According to HISS, interstitial carbon near the interface between amorphous Al2O3 and the underlying amorphous InGaZn4O7 (1.8 Å past interface 1 into the amorphous InGaZn4O7, for q = +4 bound to 3 O, for q = 0 bound to 1 O + 2 Zn) (remark: one site in one model; one charge is only metastable; the glass itself may hold the carrier; not converged with the cell's size; its depth differs with its charge; the same calculation in HSE06 missed its lab check) has a (+4/+3) charge transition level above the VBM of amorphous InGaZn4O7 of 3.77 eV and a (+2/0) charge transition level above the VBM of amorphous InGaZn4O7 of 3.91 eV.